Calculated properties

TASK gives Ba₅Bi₂OTe (space group P4/mmm, tetragonal) a calculated minimum direct band gap of 1.620 eV.
GW (G0W0 from PBE) gives 4BS (Pb₅SO₈) a calculated minimum direct band gap of 3.133 eV.
TASK predicts that C₂H₇NS (space group Cc, monoclinic) has a calculated minimum direct band gap of 5.502 eV.
HSE06@PBE gives Zn2Ga3AlO8 (space group R-3m) (+1.8% shear strain between [1-100] and [0001]) a calculated minimum direct band gap of 4.753 eV.
GAM gives Ag₄WO₅ (space group I4/m, tetragonal) (+2% equibiaxial strain in (001), other strain components zero) a calculated minimum direct band gap of 0.579 eV.
HISS gives C₅FeSe₅ (space group C2/c, monoclinic) a calculated minimum direct band gap of 2.648 eV.
r²SCAN predicts that rosiaite (PbSb₂O₆) (external pressure of 5 GPa) has a calculated minimum direct band gap of 2.844 eV.
BEEF-vdW gives Ba₄CuAuSb₂ (space group P4/mmm, tetragonal) a calculated minimum direct band gap of 0.880 eV.
LC-ωPBE gives SiBi₄Te₇ (space group P3̄m1, trigonal) (-1.5% equibiaxial strain in (0001)) a calculated minimum direct band gap of 4.813 eV.
HSE06+D3 gives C₄H₁₀N₄O₂ (space group P1̄, triclinic) a calculated minimum direct band gap of 6.570 eV.
GW (G0W0 from PBE) gives In₂AlAs₃ (space group Imm2, orthorhombic) a calculated minimum direct band gap of 0.955 eV.
HSE06 predicts that Sr₂GeS₃ (space group C2/c, monoclinic) has a calculated minimum direct band gap of 3.220 eV and an optical transition energy (median) of 5.622 eV.
Experimentally, unstrained MgSiO3 (enstatite, Pbca) has a band gap of 8.8 eV (300 K, normal-incidence specular reflectance). PBEsol gives post-perovskite MgSiO₃ (-3% equibiaxial strain in (001), other strain components zero) a calculated minimum direct band gap of 5.674 eV.
optB86b-vdW predicts that SbNS₂Cl₆ (space group Immm, orthorhombic) has a calculated minimum direct band gap of 1.762 eV.
r²SCAN gives MgCd2Hg2Te5 (space group I-4m2) (-1% uniaxial strain along [001]) a calculated minimum direct band gap of 0.645 eV.
GW (G0W0 from r2SCAN) gives K3In2Br5 (space group I4/mmm) a calculated minimum direct band gap of 3.138 eV.
WC predicts that KNbO3 (space group Pm-3m) (+3% uniaxial strain along [001]) has a calculated minimum direct band gap of 2.115 eV.
PBEsol predicts that Li₃NbS₂Se₂ (space group Cmm2, orthorhombic) (+0.8% equibiaxial strain in (100)) has a calculated minimum direct band gap of 2.743 eV.
Experimentally, SnS2 (CdI2 type, P-3m1) has a smallest direct gap of 2.88 eV (single crystal, forbidden direct transitions, optical absorption). r²SCAN gives 4H-SnS₂ a calculated minimum direct band gap of 1.871 eV.
HSEsol predicts that Tl₂CdGeS₄ (space group I4̄2m, tetragonal) has a calculated minimum direct band gap of 1.476 eV and a direction-averaged hole mass mh (harmonic mean) of 0.707 m_e.
HSE06 gives Sr₃AsClBr₂ (space group P4/mmm, tetragonal) (-1% equibiaxial strain in (001)) a calculated minimum direct band gap of 2.267 eV, a direction-averaged hole mass mh (harmonic mean) of 0.406 m_e, an E_strained − E_unstrained of 2.138 meV/atom and a ⟨σ∥⟩ (tension positive) of -0.919 GPa.
revTPSS gives ordered BaAl₁.₅Ga₀.₅O₄ (space group P3, trigonal) a calculated minimum direct band gap of 4.194 eV.
HSE06 gives orthorhombic LaTaO₄ a calculated minimum direct band gap of 4.983 eV.
HSE06 gives ordered Cd₀.₄Zn₀.₆S₀.₈Te₀.₂ (space group R3m, rhombohedral) a calculated minimum direct band gap of 0.475 eV and an optical transition energy (median) of 6.208 eV.
rev-vdW-DF2 gives CB₄Cl₆O (space group R3m, rhombohedral) (sheared by +4.5% between the [0001] and [112̄0] axes) a calculated minimum direct band gap of 4.030 eV.
vdW-DF gives S (space group P2₁/c, monoclinic) (external pressure of 8 GPa) a calculated minimum direct band gap of 1.982 eV.
HSE06+D3(BJ) gives C₂H₆I₅SeTa (space group Cmc2₁, orthorhombic) a calculated minimum direct band gap of 1.980 eV and a direction-averaged hole mass mh (harmonic mean) of 1.466 m_e.
HSE06 predicts that MgYNO (space group Pca2₁, orthorhombic) has a calculated minimum direct band gap of 1.855 eV.
HSE06 gives Sc2Hg3Sb4 (space group P-43m) (+3.6% uniaxial strain along [110]) a calculated minimum direct band gap of 1.013 eV.
rev-vdW-DF2 gives Sb₄S₂TeSeCl₄ (space group Cm, monoclinic) (remark: doubtful: it relaxed to a cell whose proportions differ from the given one's by over 8%) a calculated minimum direct band gap of 0.915 eV.
In the lab, Zn3P2 (P42/nmc) shows a band gap of 1.5 eV. PBE0@PBE gives tetragonal Zn₃P₂ a calculated minimum direct band gap of 1.765 eV.
evGW0@r2SCAN gives Ag4Zn2SnSiO8 (space group P1) a calculated minimum direct band gap of 1.655 eV.